auricupride (AuCu3), Ir substitutional on Cu (Ir(Cu)), 1 in every 24 substituted / r2SCAN / DOS within ~0.4 eV of EF 0.297 states/eV per atom
Ta2TiSiC4 in No. 156, W substitutional on Ta (W(Ta)) (site 1 of 2), 1 in every 8 substituted / r2SCAN+SOC / DOS within ~0.4 eV of EF 0.392 states/eV per atom
CeSF in No. 129 / r2SCAN / DOS within ~0.4 eV of EF 0.967 states/eV per atom / electron spin polarization in an energy window around EF 98.87 % / largest atomic spin magnetic moment 0.948 μB
HfZr4Nb2N7 in No. 8 / r2SCAN+SOC / DOS within ~0.4 eV of EF 0.338 states/eV per atom
beta-Ti3Au in Pm-3n, Pd substituting for Ti, 1 in 24 / HSE06 / DOS within ~0.4 eV of EF 0.565 states/eV per atom
HfTi3C2 in No. 194, neutral Hf vacancy defect (Vac(Hf)), periodic cell with 48 atoms / r2SCAN / DOS within ~0.4 eV of EF 0.608 states/eV per atom
Fe2Co in No. 139 / r2SCAN / DOS within ~0.4 eV of EF 0.373 states/eV per atom / electron spin polarization in an energy window around EF -31.12 % / largest atomic spin magnetic moment 2.950 μB
Zr3GeN in No. 63 / r2SCAN / DOS within ~0.4 eV of EF 0.427 states/eV per atom
mitrofanovite Pt3Te4, vanadium substitutional on Pt (next to 3 Pt and 3 Te), 1 in every 12 substituted / HSE06 / DOS within ~0.4 eV of EF 0.261 states/eV per atom
MgCrFe2B4 in Pmmm, C substituting for B (3-fold site), 1 in 16 / HSEsol / DOS within ~0.4 eV of EF 0.201 states/eV per atom / electron spin polarization in an energy window around EF -19.38 % / total spin moment per cell 25.98 μB / largest atomic spin magnetic moment 2.494 μB
ZrZn3 in No. 194, Nb substitutional on Zr (Nb(Zr)), 1 in every 6 substituted / optB88-vdW / DOS within ~0.4 eV of EF 0.405 states/eV per atom
InGaSb2 in No. 160, Ge substitutional on In (Ge(In)) (site 2 of 2), 1 in every 8 substituted / PBEsol / DOS within ~0.4 eV of EF 0.132 states/eV per atom
TaVMoC2 in No. 160, neutral Mo vacancy defect (Va(Mo)), periodic cell with 35 atoms / TASK / DOS within ~0.4 eV of EF 0.479 states/eV per atom
CuAl7 in No. 123, Co substitutional on Cu (Co(Cu)), 1 in every 4 substituted / r2SCAN+rVV10 / DOS within ~0.4 eV of EF 0.356 states/eV per atom
β′-Mg9Si5, Hf substitutional on Mg (Hf(Mg)) (11-fold site), 1 in every 18 substituted / PBEsol / DOS within ~0.4 eV of EF 0.260 states/eV per atom
PtNi3 in No. 194 / r2SCAN / DOS within ~0.4 eV of EF 1.137 states/eV per atom / electron spin polarization in an energy window around EF -72.13 % / largest atomic spin magnetic moment 0.869 μB
Y4BS3 in Cmmm / HSEsol / DOS within ~0.4 eV of EF 0.215 states/eV per atom / polycrystalline shear modulus in the Voigt-Reuss-Hill approximation 68.43 GPa / Young's modulus (Voigt–Reuss–Hill average) 165.9 GPa / highest Gamma-point phonon wavenumber of the calculated cell 467.7 cm^-1 / νH 0.212 / polycrystalline P-wave velocity 6.288 km/s
V5GaGe2 in No. 140 / r2SCAN / DOS within ~0.4 eV of EF 0.770 states/eV per atom
CuTiGe in No. 139, Ga substitutional on Ge (Ga(Ge)), 1 in every 18 substituted / HSE06 / DOS within ~0.4 eV of EF 0.300 states/eV per atom
WSnS2Te2 in No. 1 / LDA / DOS within ~0.4 eV of EF 0.363 states/eV per atom
Ta2CSb2 in R-3m, Zr substituting for Ta, 1 in 14 / r2SCAN+D3(BJ) / DOS within ~0.4 eV of EF 0.435 states/eV per atom
CaAu2Al in No. 166, Sr substitutional on Ca (Sr(Ca)), 1 in every 8 substituted / PBEsol / DOS within ~0.4 eV of EF 0.454 states/eV per atom
Pb2HgSnTe4 in No. 10 / r2SCAN / DOS within ~0.4 eV of EF 0.283 states/eV per atom
Mn2Fe5Co in No. 160 / r2SCAN+rVV10 / DOS within ~0.4 eV of EF 1.507 states/eV per atom